Computed values

Compound; Symmetry; Theory; Result
trigonal BaZnOTe; No. 156; DFT-HSE06; energy of formation -1.75 eV/atom
monoclinic Ca2CdWO6; No. 14; r²SCAN+U; net moment 0.00 μB/atom